When Li substituting for Zn in Na2Zn2AsSb [P4mm] (12.5% Li) is calculated with revPBE, the density of states within about 0.4 eV of the Fermi level is 0.143 states/eV per atom.

We ran DFT-LDA on CuAl7 [C2/m] and found that its density of states within about 0.4 eV of the Fermi level is 0.367 states/eV per atom.

When IrPt3GeSi3 [Pm] is calculated with GGA-PBE, the density of states within about 0.4 eV of the Fermi level is 0.245 states/eV per atom.

When the copper zirconium antimonide CuZr2Sb3 [#115] is calculated with DFT-LDA, the density of states within about 0.4 eV of the Fermi level is 0.570 states/eV per atom.

When Sn substituting for Ge (site 1 of 2) in PtPd3Ge2Si2 [Pm] (12.5% Sn) is calculated with r2SCAN meta-GGA, the density of states within about 0.4 eV of the Fermi level is 0.265 states/eV per atom.

When NiAs-type chromium antimonide is calculated with GGA-PBE, the density of states within about 0.4 eV of the Fermi level is 0.573 states/eV per atom, the spin polarisation near the Fermi level is 33.81 % and the largest spin moment on one atom is 2.839 μB. Experimentally, it has an ordered moment of 2.7 μB (B8_1 (NiAs type), for Cr, given as 2S, below Neel point, neutron diffraction).

We ran PBEsol+D3(BJ) on the rubidium cadmium mercury arsenide RbCdHg3As3 [#25] and found that its density of states within about 0.4 eV of the Fermi level is 0.375 states/eV per atom.

We ran optB86b-vdW on the point defect C(i) (q = 0) in Ba-Al compound BaAl2 [#227] (24-atom simulation cell) and found that its density of states within about 0.4 eV of the Fermi level is 0.448 states/eV per atom.

We ran rev-vdW-DF2 on the point defect V(Te) (q = 0) in NbWS3Te [#156] (+0.8% biaxial epitaxial strain on (0001) (ordered-phase indexing), 24-atom simulation cell) (remark: doubtful) and found that its density of states within about 0.4 eV of the Fermi level is 0.454 states/eV per atom.

When 1T-tantalum(IV) sulfide [#164] is calculated with PBE+D3(BJ), the density of states within about 0.4 eV of the Fermi level is 0.434 states/eV per atom.

When the W-Ni-Cu-Al compound W2NiCuAl4 [#123] is calculated with SCAN, the density of states within about 0.4 eV of the Fermi level is 0.702 states/eV per atom.

We ran GGA-PBE on Ta2Nb4CN2 [C2] and found that its density of states within about 0.4 eV of the Fermi level is 0.354 states/eV per atom.

We ran TPSS on the point defect V(Ga) (q = 0) in ordered Ga0.5Al0.5Ni [#225] (32-atom simulation cell) and found that its density of states within about 0.4 eV of the Fermi level is 0.488 states/eV per atom.

We ran revPBE on the niobium titanium molybdenum nitride Nb2TiMoN4 [#164] and found that its density of states within about 0.4 eV of the Fermi level is 0.494 states/eV per atom.

We ran optB88-vdW on VSe2 (vanadium diselenide) [#164] and found that its density of states within about 0.4 eV of the Fermi level is 0.618 states/eV per atom and its largest spin moment on one atom is 0.694 μB.

We ran AM05 on the hafnium zirconium nitride HfZr2N3 [#164] and found that its density of states within about 0.4 eV of the Fermi level is 0.309 states/eV per atom.

When a neutral Pd-on-Si antisite (next to 2 Ni, 2 Pd and 5 Ru) in Ru4PdNi3Si4 [Pm] (24-atom cell) is calculated with GGA-PBEsol, the density of states within about 0.4 eV of the Fermi level is 0.818 states/eV per atom.

We ran LAK on the point defect Sn(Si) (next to 9 Si, 2 Ta and 3 W) in tantalum tungsten silicide Ta2WSi6 [#21] (doped with 16.7% tin) and found that its density of states within about 0.4 eV of the Fermi level is 0.231 states/eV per atom.

We ran rSCAN on BaCuP [P63/mmc] and found that its density of states within about 0.4 eV of the Fermi level is 0.144 states/eV per atom.

We ran GGA-PBEsol on Fe substituting for Co (site 2 of 2) in C14 TaCo2 [P63/mmc] (4.17% Fe) and found that its density of states within about 0.4 eV of the Fermi level is 1.371 states/eV per atom, its spin polarisation near the Fermi level is -3.33 % and its largest spin moment on one atom is 1.214 μB.

When HfMoCN [#156] is calculated with r2SCAN meta-GGA, the density of states within about 0.4 eV of the Fermi level is 0.360 states/eV per atom.

We ran GGA-PBE on the point defect N(i) (q = 0) in TiN (titanium mononitride) (32-atom simulation cell) and found that its density of states within about 0.4 eV of the Fermi level is 0.398 states/eV per atom.

We ran WC on Ag substituting for Hg in SrHg [Pm-3m] (1 in 16) and found that its density of states within about 0.4 eV of the Fermi level is 0.628 states/eV per atom.

We ran GGA-PBEsol on B substituting for Co in B2 CoFe [Pm-3m] (1 in 16) (remark: doubtful) and found that its density of states within about 0.4 eV of the Fermi level is 0.753 states/eV per atom.